Computed values

SCAN run on KF (space group Fm-3m) finished: E_f = -2.96 eV per atom; vs experiment: formation enthalpy = -134.51 kcal/mol (291 K)